Ru thermal ALD process [RuCl2(CO)3]2/Al(CH3)3 on Ru(0001), doses: 10 Pa for 2 s then 100 Pa for 10 s, with 5 s purges by a mean-field microkinetic model on rev-vdW-DF2 (worse than guessing on published processes) (remark: this model missed its lab check; the model has no sink for the precursor's carbon, so any that stays limits growth; no growth of Ru, with solid C favoured; that may be false, as this functional puts deposition too far uphill) => net Ru growth per cycle (100 °C) 0.00 atoms/nm², net Ru growth per cycle (200 °C) 0.00 atoms/nm², net Ru growth per cycle (300 °C) 0.00 atoms/nm², net Ru growth per cycle (400 °C) 0.00 atoms/nm²